At the AM05 level, a (001) film of In6GaBi2 (about 8 Å thick (on the ordered crystal's own axes), with Mg for the outermost In) shows a work function Φ of 3.2 eV. According to mBEEF, the (100) surface of Sc2Cu2Zn (space group P4/mbm) (10.5 Å film) has a work function Φ of 3.2 eV. At the DFT-r2SCAN level, a (110)-oriented LaCoPdSb2 surface (space group #129) (6.8-Å-thick slab) shows a work function Φ of 4.0 eV. According to DFT-PBEsol, a (11-20)-oriented Ba2PtGa surface (space group #160) (6.7-Å-thick slab) has a work function Φ of 2.6 eV. At the DFT-r2SCAN level, the (11-20) surface of FeCoNi2 (space group P-3m1) (7.4 Å film) shows a work function Φ of 4.2 eV. According to DFT-r2SCAN, a (110)-cut slab of V4WRu (approximately 8 Å thick) has a work function Φ of 4.8 eV. At the WC level, a (110)-oriented Ti2NbCN2 surface (space group #107) (8.6-Å-thick slab) shows a work function Φ of 3.0 eV. According to r²SCAN+SOC, a (001)-oriented Mg8PdAu2 surface (space group #71) (18.7-Å-thick slab) has a work function Φ of 3.9 eV. According to TM, a (100)-oriented IrB2 surface (space group #59) (6.3-Å-thick slab) has a work function Φ of 5.1 eV. At the DFT-PBEsol level, a (0001)-oriented V3C2 surface (space group #167) (9.1-Å-thick slab) shows a work function Φ of 5.1 eV. As measured, Sn (I41/amd) has a work function of 4.4 eV (W0 in W = W0 + alpha T, extrapolated to 0 K, thermionic emission). According to MS0, a (0001)-oriented hcp Sn surface (space group #194) (21.3-Å-thick slab) has a work function Φ of 3.9 eV. According to DFT-PBEsol, a (110)-oriented V3PdCu surface (space group #107) (4.2-Å-thick slab) has a work function Φ of 4.6 eV. According to AM05, a (110)-oriented La4YGa5 surface (space group #123) (7.8-Å-thick slab) has a work function Φ of 2.8 eV. At the DFT-r2SCAN level, the (11-20) surface of YRhAl4Ge2 (space group R-3m) (10.2 Å film) shows a work function Φ of 4.2 eV. At the DFT-PBEsol level, a (001)-cut slab of SrNi2Ga2 (≈9-Å-thick layer with the outermost Ni substituted by Au, indices in the ordered crystal's lattice basis) shows a work function Φ of 4.3 eV. At the DFT-PBEsol level, a (10-10)-oriented IrCo4Pt surface (space group #164) (6.8-Å-thick slab) shows a work function Φ of 5.0 eV. According to DFT-r2SCAN, the (110) surface of CoPdAs6 (space group C2/m) (8.9 Å film) has a work function Φ of 4.9 eV. At the MS-PBEl level, Ti_V (13-fold site) in a sheet of V3S2 (16.7% Ti-doped) (remark: doubtful) shows a work function Φ of 4.1 eV. According to DFT-HSE06, a (001)-cut slab of SrNi4P2 (≈9-Å-thick layer with the outermost Sr substituted by Zr, indices in the ordered crystal's lattice basis) has a work function Φ of 4.6 eV. According to BEEF-vdW, a (11-20)-cut slab of PdAuCuSn2 (≈9-Å-thick layer with the outermost Sn substituted by Bi, indices in the ordered crystal's lattice basis) has a work function Φ of 4.5 eV. According to v2-sregTM, a (10-10)-oriented Hf3Ir2CuAl3 surface (space group #189) (6.2-Å-thick slab) has a work function Φ of 4.2 eV. At the DFT-PBEsol level, a (110)-oriented Fe3Pt2Ni surface (space group #123) (3.7-Å-thick slab) shows a work function Φ of 5.0 eV. At the DFT-r2SCAN level, the (11-20) surface of Ag3Cu2Al3 (space group P3m1) (5.7 Å film) shows a work function Φ of 4.2 eV. At the r²SCAN+rVV10 level, the (100) surface of Cr2AlB2 (space group Cmmm) (4.4 Å film) (remark: doubtful) shows a work function Φ of 4.5 eV.